{"formula": "reaction Al(Me-amd)Cl2* → Al(Me-amd)Cl* + Cl* on Al-terminated RuAl(100)", "case": "Me-amd: N,N'-dimethylacetamidinate", "xc": "harmonic transition-state theory on optB88-vdW//rev-vdW-DF2", "remark": "the same calculation in rev-vdW-DF2 missed its lab check on barriers", "log10 kf(200 °C) in s⁻¹": 8.7, "log10 kf(300 °C) in s⁻¹": 9.5, "log10 kf(400 °C) in s⁻¹": 10.1, "log10 of the reverse rate constant in s⁻¹ at 300 °C, per site at unit coverages": 11.5, "log10 of the reaction probability per incident gas molecule at 300 °C": 0.0}
{"formula": "amorphous form of InGaZnO4", "case": "Zn atom (bonded to 4 O; 2.90 Å from the defect) at interstitial H (charge -1; as a hydroxyl; nearest metals Zn at 2.4 Å, Ga at 2.5 Å, Ga at 2.7 Å, Zn at 2.9 Å and Zn at 2.9 Å)", "xc": "HSE06 on r2SCAN geometries", "remark": "such values missed their lab check; a learned potential made the glass; it may ionize in a larger cell; metals trap two of the electrons, and in HSE06 such forms are almost never as stable as charge +1", "nuclear quadrupole coupling constant C_Q of ⁶⁷Zn [MHz]": 27.0}